Calculated properties

With r²SCAN+U, we obtain for BaMgVF6 (P-31m) a crystallographic density Dx of 3.89 g cm⁻³ and an energy above the lowest-energy combination of other phases of 25 meV/atom.
Calculations on RhZrSbSe5 (C2/m) with a learned potential, on a structure that the potential relaxed and DFT didn't yield a volume after relaxation with a machine-learning interatomic potential instead of DFT of 23.03 Å³ per atom, a MLFF formation energy E_form of the MLFF-optimised structure without DFT re-optimisation of -0.794 eV atom⁻¹ and a MLP-predicted formation energy with respect to competing phases for a structure relaxed by the MLP only, without DFT of 100 meV/atom.